With r²SCAN-D4//ωB97X-D3(BJ), we obtain for the gas-phase dissociative electron attachment e⁻ + SiCl3(acac) → SiCl2(acac) + Cl⁻ (acac: acetylacetonato) (remark: not checked against measurements) a minimum energy thermochemically required for the reaction at 0 K of -0.74 eV.

With B2GP-PLYP-D3(BJ)//ωB97X-D3(BJ), we obtain for the gas-phase dissociative electron attachment e⁻ + Ga(NEtMe)3 → Ga(NEtMe)2⁻ + NEtMe (remark: not checked against measurements) a minimum energy thermochemically required for the reaction at 0 K of 1.59 eV.

Calculations on the gas-phase EI fragmentation CH₂FCH₂F + e⁻ → [CH₂FCHF]⁺ + H + 2e⁻ (parent molecule: 1,2-difluoroethane) with CCSD(T)//ωB97X-D3(BJ) yield a minimum energy thermochemically required for the reaction at 0 K of 12.75 eV.

Calculations on the gas-phase dissociative ionization e⁻ + Al(OiPr)2 → Al(OiPr) + OiPr⁺ (rearranged) + 2 e⁻ with r²SCAN-D4//ωB97X-D3(BJ) (remark: not checked against measurements) yield a minimum energy thermochemically required for the reaction at 0 K of 8.58 eV.

Calculations on the gas-phase dissociative ionization e⁻ + Hf(EtCp)(NMe2) → Hf(NMe2)⁺ + EtCp + 2 e⁻ with ωB97M-V//ωB97X-D3(BJ) (remark: not checked against measurements; spin-contaminated) yield a minimum energy thermochemically required for the reaction at 0 K of 10.05 eV.

Calculations on the gas-phase dissociative electron attachment e⁻ + HfCl3(OMe) → HfCl2(OMe)⁻ + Cl with B2GP-PLYP-D3(BJ)//ωB97X-D3(BJ) (remark: not checked against measurements) yield a minimum energy thermochemically required for the reaction at 0 K of 4.37 eV.

With B2GP-PLYP-D3(BJ)//ωB97X-D3(BJ), we obtain for the electron-induced cleavage of a free BF₂(OH) molecule into neutral BF₂, the OH⁺ fragment ion and 2 outgoing electrons (remark: not checked against measurements) a minimum energy thermochemically required for the reaction at 0 K of 19.30 eV.

Calculations on the gas-phase DEA channel SiH₃(NCO) + e⁻ → SiH₃⁻ + NCO with ωB97M-V//ωB97X-D3(BJ) (remark: not checked against measurements) yield a minimum energy thermochemically required for the reaction at 0 K of 3.54 eV.

With CCSD(T)//ωB97X-D3(BJ), we obtain for the gas-phase EI fragmentation RuO₂I₂ + e⁻ → [RuOI₂]⁺ + O + 2e⁻ (remark: not checked against measurements; some of this molecule's thresholds have a large triples correction) a minimum energy thermochemically required for the reaction at 0 K of 13.05 eV.

With ωB97M-V//ωB97X-D3(BJ), we obtain for the gas-phase dissociative ionization e⁻ + AlCl3(C2H4) → AlCl2(C2H4)⁺ + Cl + 2 e⁻ (remark: not checked against measurements) a minimum energy thermochemically required for the reaction at 0 K of 11.58 eV.

Calculations on the gas-phase dissociative electron attachment e⁻ + SH(NMe2) → S(NMe2) + H⁻ with ωB97M-V//ωB97X-D3(BJ) (remark: not checked against measurements) yield a minimum energy thermochemically required for the reaction at 0 K of 2.16 eV.

With B2GP-PLYP-D3(BJ)//ωB97X-D3(BJ), we obtain for the gas-phase dissociative electron attachment e⁻ + PMe2(iPr) → PMe2 + iPr⁻ (remark: not checked against measurements) a minimum energy thermochemically required for the reaction at 0 K of 3.18 eV.

Calculations on Sn(NH₂)₃⁻ formation by electron attachment to gas-phase SnCl(NH₂)₃ with loss of a neutral chlorine atom with CCSD(T)//ωB97X-D3(BJ) (remark: not checked against measurements) yield a minimum energy thermochemically required for the reaction at 0 K of 1.88 eV.

With B2GP-PLYP-D3(BJ)//ωB97X-D3(BJ), we obtain for the gas-phase EI fragmentation SeH(CF₃) + e⁻ → [Se(CF₃)]⁺ + H + 2e⁻ (remark: not checked against measurements) a minimum energy thermochemically required for the reaction at 0 K of 13.13 eV.

With B2GP-PLYP-D3(BJ)//ωB97X-D3(BJ), we obtain for the gas-phase dissociative electron attachment e⁻ + WSF4 → WF4 + S⁻ (remark: not checked against measurements) a minimum energy thermochemically required for the reaction at 0 K of 3.13 eV.

With B2GP-PLYP-D3(BJ)//ωB97X-D3(BJ), we obtain for the gas-phase dissociative ionization e⁻ + ScCl2(SMe) → ScCl2⁺ + SMe + 2 e⁻ (remark: not checked against measurements) a minimum energy thermochemically required for the reaction at 0 K of 10.89 eV.

Calculations on the dissociative attachment process e + CdCl₂ → Cl⁻ + CdCl in the gas phase with B2GP-PLYP-D3(BJ)//ωB97X-D3(BJ) (remark: not checked against measurements) yield a minimum energy thermochemically required for the reaction at 0 K of 0.30 eV.

Calculations on the gas-phase DEA channel W(CO)₅(PH₃) + e⁻ → W(CO)₄(PH₃)⁻ + CO with r²SCAN-D4//ωB97X-D3(BJ) (remark: not checked against measurements) yield a minimum energy thermochemically required for the reaction at 0 K of 0.15 eV.

Calculations on the gas-phase DEA channel Mg(SH)₂ + e⁻ → Mg(SH)⁻ + SH with CCSD(T)//ωB97X-D3(BJ) (remark: not checked against measurements) yield a minimum energy thermochemically required for the reaction at 0 K of 2.11 eV.

With ωB97M-V//ωB97X-D3(BJ), we obtain for CFBrI⁻ formation by electron attachment to gas-phase CHFBrI with loss of a neutral hydrogen atom (remark: not checked against measurements) a minimum energy thermochemically required for the reaction at 0 K of 1.65 eV.

With B2GP-PLYP-D3(BJ)//ωB97X-D3(BJ), we obtain for RuH⁻ formation by electron attachment to gas-phase RuHCl with loss of a neutral chlorine atom (remark: not checked against measurements; a ground state's spin is unsure) a minimum energy thermochemically required for the reaction at 0 K of 2.93 eV.

With CCSD(T)//ωB97X-D3(BJ), we obtain for VI⁻ formation by electron attachment to gas-phase VI₂ with loss of a neutral iodine atom (remark: not checked against measurements; a ground state's spin is unsure) a minimum energy thermochemically required for the reaction at 0 K of 2.04 eV.

With PBE0-D3(BJ)//ωB97X-D3(BJ), we obtain for the gas-phase EI fragmentation HfF₄(OH₂) + e⁻ → [HfF₃(OH₂)]⁺ + F + 2e⁻ (remark: not checked against measurements) a minimum energy thermochemically required for the reaction at 0 K of 12.97 eV.

Calculations on the gas-phase EI fragmentation SiF(NH₃) + e⁻ → [Si(NH₃)]⁺ + F + 2e⁻ with PBE0-D3(BJ)//ωB97X-D3(BJ) (remark: not checked against measurements) yield a minimum energy thermochemically required for the reaction at 0 K of 12.25 eV.